Simulation summary

According to r2SCAN, tetragonal YSc2MgN (space group P4/mmm, #123) has a local magnetic moment on Sc of 0.05 Bohr magnetons and a local magnetic moment on Mg of 0.04 Bohr magnetons. According to r2SCAN, orthorhombic Nb6VAu (space group Cmmm, #65) has a local magnetic moment on V of 0.54 Bohr magnetons. According to r2SCAN, hexagonal Zr2IrGa3 (space group P63/mmc, #194) has a local magnetic moment on Zr of 0.40 Bohr magnetons and a local magnetic moment on Ir of 0.22 Bohr magnetons. At the r2SCAN level, AgZn3F8 (space group Cm) shows a local magnetic moment on Ag of 0.53 Bohr magnetons.